compound, space group, case, functional, result
Ge2SnSiO8, Pm, "+1% biaxial strain in the (001) plane, other dimensions held", DFT-PBEsol, average nearest-neighbour interatomic distance 1.882 angstrom; d_min(Ge–first shell) 1.907 angstrom; maximum first-shell Ge–neighbour separation r_max 1.932 angstrom
HfZr2N3, "Cmcm, No. 63", "-3% biaxial strain in the (001) plane, other dimensions held", DFT-PBEsol, average nearest-neighbour interatomic distance 2.183 angstrom; d_min(N–first shell) 2.164 angstrom; maximum first-shell N–neighbour separation r_max 2.268 angstrom
ordered Ge0.75Si0.25, "R3m, No. 160", "-2.25% biaxial strain in the (0001) plane, other dimensions held", DFT-PBEsol, average nearest-neighbour interatomic distance 2.380 angstrom; d_min(Si–first shell) 2.374 angstrom; maximum first-shell Si–neighbour separation r_max 2.378 angstrom
CrTaSe4, -, sheet, DFT-PBEsol, average nearest-neighbour interatomic distance 2.495 angstrom; separation of the outermost nuclei along the surface normal 3.220 angstrom; length of lattice vector a 3.443 angstrom; b-axis lattice constant 5.849 angstrom; average Se-site bond length (3 nearest neighbors) 2.526 angstrom
TaTi3Si4, Pmmm, "+4.5% biaxial strain in the (001) plane, other dimensions held", DFT-r2SCAN, average nearest-neighbour interatomic distance 2.653 angstrom; d_min(Ta–first shell) 2.672 angstrom; maximum first-shell Ta–neighbour separation r_max 2.962 angstrom
WO2Cl, "P4/mmm, No. 123", "+1.6% biaxial strain in the (001) plane, other dimensions held", DFT (LDA), average nearest-neighbour interatomic distance 2.023 angstrom
TiMoRuCo, "Pmmm, No. 47", on the lattice of WMoRuCo, DFT-PBEsol, average nearest-neighbour interatomic distance 2.663 angstrom; average Ti-site bond length (12 nearest neighbors) 2.677 angstrom
Pb2SnNb3O9, "P4/mmm, No. 123", +3% shear strain between [001] and [100], DFT-PBEsol, average nearest-neighbour interatomic distance 2.171 angstrom; d_min(Nb–first shell) 2.007 angstrom; maximum first-shell Nb–neighbour separation r_max 2.026 angstrom
KLaO2, "R-3m, No. 166", "+3.6% biaxial strain in the (10-10) plane, other dimensions held", DFT (LDA), average nearest-neighbour interatomic distance 2.539 angstrom; d_min(K–first shell) 2.875 angstrom; maximum first-shell K–neighbour separation r_max 2.929 angstrom
ordered TiSi0.5Ge0.5, "C2/m, No. 12", "+2% biaxial strain in the (001) plane, other dimensions held", DFT-PBEsol, average nearest-neighbour interatomic distance 2.654 angstrom; d_min(Ge–first shell) 2.654 angstrom; maximum first-shell Ge–neighbour separation r_max 2.923 angstrom
AuGaS2, "P-6m2, No. 187", on the lattice of AuGaSe2, PBE+D3(BJ), average nearest-neighbour interatomic distance 2.479 angstrom; mean first-shell distance at the S site 2.560 angstrom
Mg3Ti2O7, "Cmc21, No. 36", "+2.4% biaxial strain in the (001) plane, other dimensions held", DFT-PBEsol, average nearest-neighbour interatomic distance 1.949 angstrom; d_min(Ti–first shell) 1.891 angstrom; maximum first-shell Ti–neighbour separation r_max 2.079 angstrom
Hf6NiSb2, "P-62m, No. 189", "+1% biaxial strain in the (0001) plane, other dimensions held", DFT-PBEsol, average nearest-neighbour interatomic distance 2.786 angstrom; d_min(Ni–first shell) 2.571 angstrom; maximum first-shell Ni–neighbour separation r_max 2.571 angstrom
ordered MgGe0.5Si0.5O3, "Cc, No. 9", +1.5% shear strain between [100] and [010], DFT-PBEsol, average nearest-neighbour interatomic distance 1.747 angstrom; d_min(O–first shell) 1.612 angstrom; maximum first-shell O–neighbour separation r_max 1.800 angstrom
Mg2ZnO3, I4/mmm, "+1.6% uniaxial strain along [100], other dimensions held", DFT-PBEsol, average nearest-neighbour interatomic distance 2.107 angstrom; d_min(O–first shell) 2.097 angstrom; maximum first-shell O–neighbour separation r_max 2.136 angstrom
TaMoS2Se2, P3m1, +0.75% shear strain between [1-100] and [11-20], PBE+D3(BJ), average nearest-neighbour interatomic distance 2.474 angstrom; d_min(Se–first shell) 2.537 angstrom; maximum first-shell Se–neighbour separation r_max 2.584 angstrom